crystal; space group; system; method; remark; result
LuPt; Pm-3m, #221; (110) facet; r2SCAN+rVV10; -; work function φ 3.6 eV
Hf5Ge3Si; P63/mcm; -; a learned potential, harmonic, on a structure that the potential relaxed and DFT didn't; -; "frequency of the softest zone-centre optic mode with a machine-learning interatomic potential (negative when imaginary) 59 1/cm; ω_max(Γ) (MLIP, no LO-TO splitting) 398 1/cm; phonon ω_min over cell-doubling q (ML potential, < 0 if imaginary) 44 1/cm; most negative phonon frequency (MLIP, 0 if no imaginary modes) 0 1/cm; highest phonon frequency from a machine-learned interatomic potential 398 1/cm; ⟨ωph⟩ (ML potential) 166 1/cm"
hexagonal BN with strain components (+0.7%, +0.7%) and with the B(0,0) and N(0,0) atoms replaced by C, the N(-1,0) atom by O and the B(1,0) atom by Be; -; -; ΔSCF with r2SCAN (spin-purified singlet); -; no-phonon line energy 3.221 eV
dimer-reconstructed surface with H3CO–Si–CH2–Si(O)–Br units at an applied strain of +1%; -; -; PBE; -; "strain and steric energy 1.38 eV per dimer; ionization energy 4.47 eV"
Ge with 50% Si, doped with 10^20 cm⁻³ Ga, grown at 700 °C; -; -; r2SCAN; an upper limit; log10(compensating charge concentration [cm^-3]) 12
PbTaF9; C2/c, #15; -; G0W0@r2SCAN; -; computed Eg (G0W0) 4.17 eV
Sc2Ni; P-62m; -; r2SCAN; -; "density ρ 4.38 g/cm³; formation energy with respect to competing phases 43 meV/atom; cohesive energy 4.53 eV/atom; density of states at the Fermi level 1.13 per eV per atom"
Ba2YAlPo5; Cmc21, #36; -; r2SCAN+rVV10; -; ΔHf -1.3 eV/atom
Mg4PCl5; C2/m, #12; -; r2SCAN+rVV10; -; ΔHf -1.8 eV/atom
CsZr2Sn2Te2; I4/mmm, #139; -; r2SCAN; -; net spin moment 0.0 μB per atom
CaNi2B2; I4/mmm; (103) surface, no spin; r2SCAN; -; work function φ 3.3 eV
Sc2W3N6; P63/mcm, #193; -; r2SCAN; -; cell volume per atom 11 A^3/atom